First-principles data

Formula & Case & Method & Remark & Result \\
\hline
dual cation-doped m-Hf$_{0.5}$Zr$_{0.5}$O$_{2}$ (P21/c) with Y on 12.5% and Ti on 6.25% of cation sites and charge-compensating vacancies on 3.12% of O sites & stress-free, Hf$_{13}$Zr$_{13}$Y$_{4}$Ti$_{2}$O$_{62}$ SQS supercell, one configuration & r2SCAN+rVV10 & - & effective coordination number of Ti 5.3; mean bond length around Ti 1.955 Å; effective coordination number of O 3.3; mean bond length around O 2.124 Å \\
perovskite phase of CaTiO$_{3}$ & (001) film clamped to the lattice of SrMoO3, space group Pmn21 & r2SCAN+rVV10 & not checked against measurements & effective coordination number of Ti 4.9; maximum atomic displacement of Ti relative to its ideal position 0.22 Å; maximum atomic displacement of O relative to its ideal position 0.47 Å \\